Calculated properties

compound & space group & system & theory & remark & result \\
\hline
W₂N & I4₁/amd, no. 141 & freestanding (101) thin film (t = 0.38 nm), slab of 6 atomic layers with two tungsten-terminated surfaces, each cleaved 0.94 Å above the subsurface N/W layer & RPBE on rescaled r2SCAN geometries & - & density of states at the Fermi level 0.973 states/(eV atom) \\
the reaction HCOOH* → HCO* + OH* on Mo(321) precovered with 9.0 CO per nm² & - & 1.11 nm² cell & r2SCAN+rVV10//rev-vdW-DF2 & the same calculation in rev-vdW-DF2 missed its lab check on clean surfaces' barriers; the layer has a lower arrangement that the search missed; the barrier may be too high, as the path starts above the reactants' lowest state; the layer rearranges into a higher form than its reference, and a lower one may exist; the search may have missed a lower arrangement of the layer & energy of the transition state less that on the clean surface, both relative to the gas 0.83 eV \\
magnesium cluster containing 3 atoms on alpha-cristobalite SiO₂(101), single silanol density 4.9 per nm² & - & putative global minimum, unreacted with the surface & rev-vdW-DF2 & the same calculation in r2SCAN+rVV10 missed its lab check; may include a change of the surface itself & binding energy per atom against isolated adatoms (positive if bound) 0.14 eV; energy to detach one atom as an isolated adatom 0.32 eV; energy per atom relative to the bulk metal 1.07 eV; binding energy per atom against free atoms (positive if bound) 0.31 eV \\
amorphous gallium-zinc oxide (5:1 Ga:Zn) & - & Ga atom (bonded to 4 O; 2.51 Å from the defect) at an O vacancy (charge +2; the missing O was bonded to 3 Ga; nearest metals Ga at 2.2 Å, Ga at 2.4 Å, Ga at 2.5 Å, Ga at 2.5 Å and Ga at 2.8 Å) & HSE06 on r2SCAN geometries & such values missed their lab check; a learned potential made the glass; includes a lasting rearrangement of the glass & quadrupole coupling C_Q of ⁷¹Ga -22.4 MHz \\